{"compound": "reaction PtCl2(CO)2* → PtCl2(CO)* + CO* on Si-terminated PtSi(011) (axes b < a < c) precovered with 17.7 Pt per nm²", "system": "slab area 1.58 × 10⁻¹⁴ cm² per cell", "method": "rev-vdW-DF2", "remark": "the surface itself rearranges", "length of the breaking Pt-C bond in the transition state [Å]": 2.31, "transition-state imaginary-mode wavenumber with immobile slab atoms, sign dropped [cm-1]": 135, "net Bader charge on the adsorbate in the activated complex [e]": -0.47, "zero-point vibrational energy correction to the forward reaction barrier [eV]": -0.01}
{"compound": "the reaction Pt(CH2CHCH)* → Pt* + CH2CHCH* on Pt(111)", "method": "rev-vdW-DF2", "length of the breaking Pt-C bond in the transition state [Å]": 2.54, "transition-state imaginary-mode wavenumber with immobile slab atoms, sign dropped [cm-1]": 129, "net Bader charge on the adsorbate in the activated complex [e]": -0.07, "zero-point vibrational energy correction to the forward reaction barrier [eV]": -0.04}